DFT results

Compound & Symmetry & Functional & Alloy formation enthalpy from the Fm-3m parent compounds Li2Po and Li2Te [meV/atom] \\
\hline
Li4PoTe & P4/mmm & HSE06 & 2.027 \\